Computed values

Within r²SCAN0, Sr16AuZr7O32 (P-1) is found to have a theoretical energy gap of 3.40 eV.
Within r²SCAN, a (0001)-oriented surface of Zr17N18 (R-3m) (remark: on (0001), O nearest to Zr, H to N) is found to have an activation barrier Ea for H2O(ads) dissociation calculated with the r2SCAN functional of 0.14 eV and a r2SCAN TS energy for H2O dissociation relative to the gas-phase molecule and clean surface of -0.23 eV.
Within r²SCAN+rVV10, Y6Zr3N8F2 (R-3m) (remark: metallic, and in good metals electrons carry most of the heat) is found to have a Debye average elastic wave velocity (vm) of 4.43 km s⁻¹, a maximum sound velocity over all directions of 7.57 km s⁻¹, a minimum sound velocity over all directions of 3.38 km s⁻¹, a longitudinal acoustic impedance of the polycrystalline aggregate of 41.7 MRayl and an amorphous limit of the lattice thermal conductivity at 300 K from the Cahill model of 1.20 W/m·K.
A (116)-oriented surface of Ta2WRe4Al (I4/mmm) was studied in r²SCAN, where its work function Φ equals 4.51 eV.
kyawthuite (BiSbO4) (C2/c) was studied in r²SCAN, where its high-frequency dielectric constant ε∞ (r2SCAN) equals 5.00.
Within r²SCAN, Cu6Sn5 (C2/c) is found to have a theoretical density of 8.33 g/cm³, an energy relative to competing phases of 19 meV per atom, an atomisation energy per atom of 3.59 eV atom⁻¹ and a density of states at the Fermi energy of 0.30 per eV per atom. When Cu6Sn5 (η, P63/mmc) is measured, the density is 8.28 g/cm³ (298 K).
Within r²SCAN, Ti2IrPtGe2 (P-4m2) is found to have a total magnetic moment per atom of 0.00 Bohr magnetons per atom.
Within r²SCAN, KNaPd2P4 (P-1) is found to have a theoretical smallest direct band-gap energy Eg,dir of 0.95 eV.
Within a learned potential, on a structure that the potential relaxed and DFT didn't, Ba6Pt5Te16 (C2/m) is found to have a volume after relaxation with a machine-learning interatomic potential instead of DFT of 32.68 Å3/atom, an E_f (MLIP energy and geometry, not DFT-relaxed) of -1.060 eV atom⁻¹ and a MLP-predicted formation energy with respect to competing phases for a structure relaxed by the MLP only, without DFT of 102 meV per atom.
V3Pd22In7 (Cmmm) was studied in r²SCAN (remark: the magnetic order is undecided), where its maximum on-site magnetic moment equals 1.39 μ_B, its μ_0M_s equals 0.00 T and its absolute spin polarisation at the Fermi level equals 0.00 %.
Cu3PtAl4Te8 (P-4) was studied in r²SCAN+rVV10, where its average volume per atom equals 27.2 Å3/atom.
Within r²SCAN, Sc8Zr4Co2RuSnGe2 (Immm) is found to have a theoretical density of 5.44 g/cm³, an atomisation energy per atom of 5.02 eV atom⁻¹ and a density of states at the Fermi energy of 0.553 per eV per atom.
Within HSE, Ag2MgGeO4 (P2/m) is found to have a theoretical energy gap of 2.13 eV.
monoclinic Mo8O23 (P2/c) was studied in r²SCAN+U, where its ΔHf equals -1.92 eV atom⁻¹. Experiment gives it a formation enthalpy of -5823.8 kJ/mol (298 K).
TlAuTe2 (P4/mbm) was studied in HSE, where its ΔHf equals -0.20 eV atom⁻¹.
Within r²SCAN+rVV10, RbAg6Cl12 (R-3) is found to have a total magnetic moment per atom of 0.00 Bohr magnetons per atom.
Within r²SCAN+rVV10, Cs2Ge2SiO7 (C2/c) is found to have a total magnetic moment per atom of 0.00 Bohr magnetons per atom.
An interstitial H atom (H_i) in rocksalt CaTe (Fm-3m) was studied in r²SCAN, against HSE06's band edges, where its defect donor level below the conduction band edge equals 1.20 eV, its acceptor energy level EA measured from the top of the valence band equals 1.14 eV, its distance of the deepest charge transition level from the closer band edge equals 1.14 eV and its formation energy of H_i⁺ at the VBM equals 1.19 eV.
Co8(TeO4)(SO4)7 (Cmm2) was studied in r²SCAN+U, where its theoretical density equals 4.03 g/cm³ and its energy relative to competing phases equals 34 meV per atom.
Ag3VTe4 (P-43m) was studied in r²SCAN+rVV10, where its total magnetic moment per atom equals 0.00 Bohr magnetons per atom.
Within QSGW with the vertex, Na2Mo2O7 (C2/m) is found to have a vertex-corrected QSGW band gap of 6.92 eV and an Eg^dir (QSGW + vertex) of 7.05 eV.
Cd5Zn(OH)S5Cl (Pm) was studied in HSE06+D3, where its theoretical energy gap equals 2.45 eV.
Within r²SCAN, Mg15Te4Se11 (P3m1) is found to have a total magnetic moment per atom of 0.00 Bohr magnetons per atom.
Within r²SCAN, Zn17Ti15N32 (P1) (remark: the magnetic order is undecided) is found to have a maximum on-site magnetic moment of 0.33 μ_B, a μ_0M_s of 0.03 T, an absolute spin polarisation at the Fermi level of 82 % and an energy of the lowest non-ferromagnetic order relative to the ferromagnetic state of 0.0 meV per magnetic atom.